Compound	Case	Functional	Remark	Energy of the molecule beside the bond before it reacts (relative to the free gas and the empty glass) [eV]
hydrogenated a-SiCN containing 39 atom % H (Si₃₆N₂₂C₂₈H₅₄ supercell)	reaction Si-C + HF → Si-F + H-C of one molecule with one Si-C bond, attack on Si bonded to 2 N and 2 C, cleaving one 1.92 Å bond to C that carries 1 H and 3 Si, at 93°, 102° and 146° to that bond, site chosen for low TS energy	r²SCAN+rVV10	not checked against measurements; the glass is a bond-switching model	-0.38
carbon-doped oxide (SiCOH) with two CH3 for every three Si (amorphous Si₂₇C₁₈O₄₅H₅₄ model)	reaction Si-CH3 + CH3OH → Si-OCH3 + CH4 of one molecule with one Si-CH3 bond, one bond chosen as representative, 1.85 Å long, coordination 3 O + 1 C at the attacked Si and 3 H + 1 Si at the leaving C, angles to the bond at that C 111°, 111°, 111°	rev-vdW-DF2 on r²SCAN+rVV10 geometries	not checked against measurements; the glass is a bond-switching model	-0.34